Simulation summary

Pb-substituted, oxygen-deficient TiO$_{2}$ (α-PbO$_{2}$ type, 1 Ti replaced and 1 O removed per 8 f.u.) (lowest arrangement found, stress-free, space group P1) was studied in r²SCAN+rVV10 (remark: not checked against measurements; the α-PbO2-type cell is partly reconstructed; the α-PbO2-type cell's phonons weren't tested), where its average Pb bond length equals 2.506 angstrom, its effective coordination number of Pb equals 6.1, its average Ti bond length equals 1.914 angstrom and its effective coordination number of Ti equals 5.